DFT results

compound & space group & system & theory & remark & theoretical E_g^dir [eV] \\
\hline
BaCuBiTe3 & P21/m & - & PBEsol & - & 0.547 \\
TiBaS4(110) surface & No. 15 & film 12.7 angstroms in thickness & HSE06 & - & 2.349 \\
AlCd2AgS4(100) surface & No. 121 & film 14.3 angstroms in thickness & vdW-DF2 & - & 1.204 \\
Cd2Hg3STe4 & Cm & - & HSE06 & - & 0.378 \\
NbLi3O4(100) surface & No. 139 & film 4.1 angstroms in thickness & HSE06 & - & 5.386 \\
Ca2RbCl5(100) surface & No. 71 & film 8.4 angstroms in thickness & HSE06 & - & 5.794 \\
TlKO2(11-20) surface & No. 166 & film 3.4 angstroms in thickness & HSE06 & - & 3.186 \\
Al3InPAs3 & No. 160 & - & r²SCAN & - & 2.083 \\
TeO3 & No. 12 & - & TASK & - & 4.040 \\
BaCuSF & - & (100) film, about 8 Å thick, with H for the outermost F & PBEsol & - & 1.702 \\
PbCaBa(101) surface & No. 129 & film 13.3 angstroms in thickness & r2SCAN+rVV10 & doubtful: the gap is so narrow that the bands may be crossed or inverted & 0.182 \\
SiN2 & Pa-3 & (001) surface, 4.4 Å film & HSE06 & - & 4.482 \\
MgBa2P2(100) surface & No. 36 & film 4.4 angstroms in thickness & r²SCAN & - & 1.365 \\
LiNaTe & No. 129 & - & GW (G0W0@r2SCAN) & - & 3.854 \\
BaLiP(11-20) surface & No. 187 & film 13.1 angstroms in thickness & HSE06 & - & 1.187 \\
VNICl3 & No. 2 & - & HISS & - & 3.059 \\